Simulation summary

We ran r2SCAN+rVV10 on the (100) surface of Co3Si (space group Pmmn) (4.0 Å film) and found that its work function Φ is 5.03 eV.
When RuCu (11-20) (space group P-6m2) (film thickness 7.8 Å) is calculated with r2SCAN, the work function Φ is 4.48 eV.